Ba2InGa2Sb4 (space group C2/m) | r2SCAN+rVV10 | band centre from the Fermi level (filled shells, Ga 4s) -6.41 eV | electrons per atom (filled shells, Ga 4p) 2.1 | electrons per atom (filled shells, Sb 5s) 1.6 | band centre from the Fermi level (filled shells, Sb 5s) -9.31 eV | electrons per atom (filled shells, Sb 5p) 3.8 | band centre from the Fermi level (filled shells, Sb 5p) -2.77 eV
Ti2SnC MAX phase (space group P63/mmc) | DFT (r2SCAN) | band centre from the Fermi level (filled shells, C 2p) -3.76 eV
Y3GeS2 (space group Immm, #71) | DFT (r2SCAN) | band centre from the Fermi level (filled shells, S 3p) -5.10 eV
La8PtSe4S3 (space group R-3m, #166) | r2SCAN+rVV10 | band centre from the Fermi level (filled shells, Se 4p) -4.25 eV | electrons per atom (filled shells, S 3p) 4.5 | band centre from the Fermi level (filled shells, S 3p) -4.61 eV
gallium titanium vanadium selenide GaTi3VSe8 (space group R3m, #160) | DFT (r2SCAN) | band centre from the Fermi level (filled shells, V 3d) -1.69 eV | electrons per atom (filled shells, Se 4p) 4.5 | band centre from the Fermi level (filled shells, Se 4p) -3.31 eV
barium hafnium antimonide BaHfSb2 (space group R-3m, #166) | r2SCAN+rVV10 | band centre from the Fermi level (filled shells, Sb 5p) -2.27 eV
CeAsSe (space group Pnma, #62) | DFT (r2SCAN) | band centre from the Fermi level (filled shells, As 4p) -3.11 eV | electrons per atom (filled shells, Se 4p) 4.5 | band centre from the Fermi level (filled shells, Se 4p) -2.94 eV
Hf2CAs (space group R3m, #160) | DFT (r2SCAN) | band centre from the Fermi level (filled shells, As 4p) -2.89 eV
La7SbP5 (space group Cmcm, #63) | r2SCAN+rVV10 | band centre from the Fermi level (filled shells, Sb 5p) -2.43 eV | electrons per atom (filled shells, P 3p) 3.8 | band centre from the Fermi level (filled shells, P 3p) -2.43 eV
calcium copper tin phosphide Ca3Cu2Sn2P4 (space group P-3m1, #164) | r2SCAN+rVV10 | band centre from the Fermi level (filled shells, P 3p) -3.64 eV
Bi5Cu4S10 (space group C2/m) | DFT (r2SCAN) | band centre from the Fermi level (filled shells, S 3p) -3.15 eV
RbRhPuS3 (space group P21/m) | r2SCAN+rVV10 | band centre from the Fermi level (filled shells, Pu 5f) -1.23 eV | electrons per atom (filled shells, S 3p) 4.5 | band centre from the Fermi level (filled shells, S 3p) -3.47 eV